First-principles data

Task: estimate the r²SCAN result for C_B in Sc2Rh5CuB2 in P4/mbm, no. 127 (1 in 8).
Answer: electronic DOS in a window of about ±0.4 eV centered on the Fermi energy 0.460 states/eV per atom

Task: estimate the rev-vdW-DF2 result for ZrSn3TeS7 in Pm.
Answer: average distance from S to its 3 nearest neighbors 2.603 Å and average distance from Te to its 3 nearest neighbors 2.941 Å

Task: estimate the HSEsol+SOC result for the (100) surface of BaIrPdIn2 in P4/nmm (9.3 Å film).
Answer: electronic DOS in a window of about ±0.2 eV centered on the Fermi energy 0.455 states/eV per atom

Q: What does GGA-PBEsol give for the (110) surface of RhZn in Pm-3m (6.3 Å film)?
A: The surface energy γ is 2.02 J m-2.

Task: estimate the HSE result for As_Se (site 2 of 7) in GeGa4Se7 in Pc, no. 7 (1 in 28).
Answer: computed largest gap near EF 1.275 eV, computed energy gap between occupied and unoccupied states 1.056 eV, net spin magnetic moment per cell 1 μB and highest spin magnetic moment among all atomic sites 0.396 μB

Q: What does GGA-PBEsol give for Te substituting for I (5-fold site) in Ba4PoI4 in C2/m (1 in 12)?
A: The energy of substitution is -0.26 eV.

Q: What does HSE give for a (11-20) film of Ti2O3 (about 8 Å thick)?
A: The E_vac − E_VBM is 3.92 eV.

Task: estimate the optB88-vdW result for Sc4PdAg3 in P4/mmm, no. 123 (remark: doubtful: it includes the strain energy of another functional's geometry).
Answer: formation energy per atom -0.45 eV atom⁻¹

Task: estimate the r²SCAN result for the (100) surface of BaPd2P4 in I4/mmm (6.8 Å film) (remark: doubtful).
Answer: WF 3.96 eV

Task: estimate the GGA-PBEsol result for YMn2GeSi(100) surface in I4mm, no. 107 (7.7 Å film).
Answer: WF 4.25 eV

Q: What does PET-OMat-S (machine-learned potential) give for YZrN2 in P4/mmm, no. 123?
A: The second-order elastic constant C44 is 131.8 GPa, the Hill-averaged Poisson ratio is 0.208, the longitudinal sound velocity vl (polycrystalline) is 7.589 km/s, the polycrystalline transverse sound velocity is 4.606 km/s and the Debye characteristic temperature from elastic data is 640.2 K.

Q: What does r2SCAN+SOC give for CaBe2Ge2-type SrPd2Sb2(100) surface (11.6 Å film) (remark: doubtful: it includes the strain energy of another functional's geometry)?
A: The surface energy γ is 0.71 J m-2.

Task: estimate the HSE12s result for Cs2CdPb in Cmcm, no. 63.
Answer: computed E_gap 0.52 eV

Task: estimate the vdW-DF2 result for ScMo2Fe9 in R-3m, no. 166.
Answer: electronic DOS in a window of about ±0.4 eV centered on the Fermi energy 1.346 states/eV per atom, spin polarisation in the vicinity of the Fermi level -0.62 % and highest spin magnetic moment among all atomic sites 1.479 μB

Task: estimate the HSE result for Mo_Zr^{×} (8-fold site) in Zr3MoRh2 in P4/mmm, no. 123 (24-atom cell, from the pure elements) (remark: doubtful: it includes the strain energy of another functional's geometry).
Answer: formation energy E_f 3.32 eV

Task: estimate the r²SCAN result for HfFeGe(100) surface in I4/mmm, no. 139 (7.5 Å film).
Answer: computed E_gap 0.00 eV